Calculated properties

| Formula | Theory | Remark | Result |
|---|---|---|---|
| Sn_i (intralayer) in free-standing monolayer 1T-SnSe2 | HSE06 | - | favored charge state with the Fermi energy at the gap centre 1 e; stable charge state, max. 2 e; smallest stable q (signed) 0.00 e |
| substrate-free 1L-GaS with one adsorbed Ga atom | r²SCAN+rVV10 | - | favored charge state with the Fermi energy at the gap centre 1 e |
| Cr-for-Hf substitution in a freestanding 1T-phase HfSe2 monolayer | rev-vdW-DF2 | - | favored charge state with the Fermi energy at the gap centre -1 e |
| Sb adsorbed on free-standing single-layer 2H-MoS2 | rev-vdW-DF2 | - | favored charge state with the Fermi energy at the gap centre 0.00 e |
| Au on W's site in free-standing monolayer 2H-WS2 | r²SCAN+rVV10 | - | favored charge state with the Fermi energy at the gap centre 0.00 e |
| S substitutional at the Ti site of freestanding single-layer TiS3 | r²SCAN+rVV10 | - | favored charge state with the Fermi energy at the gap centre 0.00 e |
| Co interstitial inside the layer of free-standing monolayer 2H-WSe2 | dielectric-dependent range-separated hybrid r²SCAN | - | favored charge state with the Fermi energy at the gap centre 0.00 e; stable charge state, max. 1 e; smallest stable q (signed) -1 e |
| gold on the nitrogen site in freestanding monolayer h-BN | dielectric-dependent range-separated hybrid r²SCAN | - | favored charge state with the Fermi energy at the gap centre 0.00 e; stable charge state, max. 2 e; smallest stable q (signed) -1 e |
| O-for-S substitution in a freestanding 1T-phase SnS2 monolayer | dielectric-dependent range-separated hybrid r²SCAN | - | favored charge state with the Fermi energy at the gap centre 0.00 e; exclusively stable charge state 0.00 e |
| I substitutional at the Se site of freestanding single-layer InSe | r²SCAN+rVV10 | - | favored charge state with the Fermi energy at the gap centre 1 e |
| F substitutional at the Te site of freestanding single-layer 2H-WTe2 | HSE06 | - | favored charge state with the Fermi energy at the gap centre 0.00 e; stable charge state, max. 1 e; smallest stable q (signed) -1 e |
| Sb adsorbed on free-standing single-layer 2H-MoSe2 | HSE06 | - | favored charge state with the Fermi energy at the gap centre 0.00 e; stable charge state, max. 1 e; smallest stable q (signed) 0.00 e |
| C substitutional at the Cl site of freestanding single-layer BiOCl | r²SCAN+rVV10 | a further charge may be stable | favored charge state with the Fermi energy at the gap centre 2 e |
| Bi substitutional at the Te site of freestanding single-layer 2H-MoTe2 | HSE06 | - | favored charge state with the Fermi energy at the gap centre -1 e; stable charge state, max. 0.00 e; smallest stable q (signed) -1 e |
| free-standing puckered SnSe ML with Sb at one Sn site | rev-vdW-DF2 | - | favored charge state with the Fermi energy at the gap centre 1 e |
| free-standing puckered SnS ML with Sb at one Sn site | dielectric-dependent range-separated hybrid r²SCAN | - | favored charge state with the Fermi energy at the gap centre 1 e; stable charge state, max. 1 e; smallest stable q (signed) -1 e |
| H adatom on freestanding monolayer buckled arsenene | HSE06 | - | favored charge state with the Fermi energy at the gap centre 0.00 e; stable charge state, max. 1 e; smallest stable q (signed) -1 e |
| Te substitutional at the Se site of freestanding single-layer GaSe | r²SCAN+rVV10 | - | favored charge state with the Fermi energy at the gap centre 0.00 e |
| Ru-for-Pt substitution in a freestanding 1T-phase PtS2 monolayer | rev-vdW-DF2 | - | favored charge state with the Fermi energy at the gap centre 0.00 e |
| adsorbed O atom on suspended single-layer penta-PdSe2 | HSE06 | - | favored charge state with the Fermi energy at the gap centre 0.00 e; exclusively stable charge state 0.00 e |
| substrate-free 1L-MoSi2N4 with one adsorbed Cl atom | dielectric-dependent range-separated hybrid r²SCAN | - | favored charge state with the Fermi energy at the gap centre -1 e; stable charge state, max. 1 e; smallest stable q (signed) -1 e |
| an adatom of Ti on free-standing monolayer GeS (puckered) | dielectric-dependent range-separated hybrid r²SCAN | - | favored charge state with the Fermi energy at the gap centre 0.00 e; stable charge state, max. 2 e; smallest stable q (signed) -1 e |
| N substitutional at the O site of freestanding single-layer SnO | HSE06 | - | favored charge state with the Fermi energy at the gap centre -1 e; stable charge state, max. 1 e; smallest stable q (signed) -1 e |
| an adatom of Li on free-standing monolayer 1T-PtSe2 | HSE06 | - | favored charge state with the Fermi energy at the gap centre 1 e; stable charge state, max. 1 e; smallest stable q (signed) -1 e |